Simulation summary

InGaZnO4 in the amorphous phase, O atom (bonded to 2 In and 1 Ga; 3.31 Å from the defect) at an O vacancy holding one H (charge -1; as H on metal; the missing O was bonded to 2 In and 1 Zn; nearest metals In at 1.9 Å, Zn at 2.2 Å, In at 2.2 Å, Ga at 3.3 Å and Ga at 3.6 Å) / DFT (r2SCAN) (remark: such values missed their lab check; a learned potential made the glass; it may ionize in a larger cell; metals trap two of the electrons, and in HSE06 such forms are almost never as stable as charge +1; includes a lasting rearrangement of the glass) / nuclear quadrupole coupling constant C_Q of ¹⁷O: 3.39 MHz / ηQ: 0.54